First-principles data

1. K2Hf(PO4)2 (0001) (space group P-3): r²SCAN+rVV10 E_vac − E_VBM (semilocal DFT) 5.89 eV, semi-local DFT electron affinity (EA) 0.27 eV
2. MgMoS4 (001) (space group P-42m): r²SCAN+rVV10 E_vac − E_VBM (semilocal DFT) 6.28 eV, semi-local DFT electron affinity (EA) 5.53 eV
3. magnesium hexafluorostannate (10-10) (space group P-31c), against: Si: r²SCAN+rVV10 (remark: about 1.3 eV more on a face of like energy) E_vac − E_VBM (semilocal DFT) 10.47 eV, semi-local DFT electron affinity (EA) 4.28 eV
4. AlAsO4 (space group P2/c), (010) surface: r²SCAN E_vac − E_VBM (semilocal DFT) 9.20 eV, semi-local DFT electron affinity (EA) 5.75 eV
5. ordered Hf0.5Zr0.5O2 (11-1) (space group P-1): r²SCAN+rVV10 E_vac − E_VBM (semilocal DFT) 7.26 eV, semi-local DFT electron affinity (EA) 2.95 eV
6. LuAlTeS2 (0001) (space group P-3m1): r²SCAN+rVV10 (remark: about 2.3 eV more on a face of like energy) E_vac − E_VBM (semilocal DFT) 5.16 eV, semi-local DFT electron affinity (EA) 3.06 eV
7. TiO2(HF)·H2O (001) (space group P-1): r²SCAN+rVV10 (remark: about 1.5 eV more on a face of like energy) E_vac − E_VBM (semilocal DFT) 8.51 eV, semi-local DFT electron affinity (EA) 5.14 eV
8. NiSnF8 (100) (space group P-1): r²SCAN+rVV10 E_vac − E_VBM (semilocal DFT) 10.24 eV, semi-local DFT electron affinity (EA) 9.37 eV
9. monazite-type lanthanum orthoarsenate (010) (space group P2_1/c): r²SCAN E_vac − E_VBM (semilocal DFT) 7.56 eV, semi-local DFT electron affinity (EA) 2.42 eV
10. Sr3AlO4F (space group I4/mcm), (101) surface: r²SCAN+rVV10 E_vac − E_VBM (semilocal DFT) 5.35 eV, semi-local DFT electron affinity (EA) 0.25 eV
11. scandium orthovanadate (110) (space group C2/m): r²SCAN+rVV10 E_vac − E_VBM (semilocal DFT) 7.07 eV, semi-local DFT electron affinity (EA) 3.86 eV
12. K2NaGaAs2 (010) (space group Ibam): r²SCAN+rVV10 E_vac − E_VBM (semilocal DFT) 2.30 eV, semi-local DFT electron affinity (EA) 0.70 eV
13. Cs3Li2MgPSeS (001) (space group P2_1/m): r²SCAN+rVV10 E_vac − E_VBM (semilocal DFT) 1.59 eV, semi-local DFT electron affinity (EA) -0.33 eV
14. K3GaAs2 (010) (space group Ibam): r²SCAN+rVV10 E_vac − E_VBM (semilocal DFT) 2.31 eV, semi-local DFT electron affinity (EA) 1.20 eV
15. Cs3BO3 (space group R-3c), (0001) surface: r²SCAN E_vac − E_VBM (semilocal DFT) 1.24 eV, semi-local DFT electron affinity (EA) -0.63 eV
16. TlTaF8 (space group P-1), (010) surface: r²SCAN+rVV10 (remark: the crystal distorts in a learned potential) E_vac − E_VBM (semilocal DFT) 10.41 eV, semi-local DFT electron affinity (EA) 7.22 eV
17. GeSbO3(AsO4) (space group P2_1), (001) facet: r²SCAN+rVV10 E_vac − E_VBM (semilocal DFT) 10.20 eV, semi-local DFT electron affinity (EA) 7.20 eV
18. PuB6O12 (space group R-3), (0001) surface: r²SCAN+rVV10 E_vac − E_VBM (semilocal DFT) 7.23 eV, semi-local DFT electron affinity (EA) 6.34 eV
19. Zn3OF4 (001) (space group P-4m2): r²SCAN+rVV10 E_vac − E_VBM (semilocal DFT) 8.14 eV, semi-local DFT electron affinity (EA) 5.19 eV
20. Cs6HfTeF8 (110) (space group Fm-3m): r²SCAN+rVV10 (remark: about 1.5 eV more on a face of like energy; the crystal distorts in a learned potential) E_vac − E_VBM (semilocal DFT) 2.00 eV, semi-local DFT electron affinity (EA) -0.39 eV
21. Pb2HfO6 (311) (space group Pbcn): r²SCAN+rVV10 E_vac − E_VBM (semilocal DFT) 7.86 eV, semi-local DFT electron affinity (EA) 6.68 eV
22. Tl3PS4 (space group Pnma), (010) surface: r²SCAN+rVV10 E_vac − E_VBM (semilocal DFT) 5.09 eV, semi-local DFT electron affinity (EA) 2.89 eV
23. lithium tellurate (100) (space group P4_122): r²SCAN+rVV10 E_vac − E_VBM (semilocal DFT) 6.79 eV, semi-local DFT electron affinity (EA) 3.51 eV
24. orthorhombic lanthanum yttriate (100): r²SCAN (remark: about 0.3 eV more on a face of like energy) E_vac − E_VBM (semilocal DFT) 5.74 eV, semi-local DFT electron affinity (EA) 0.77 eV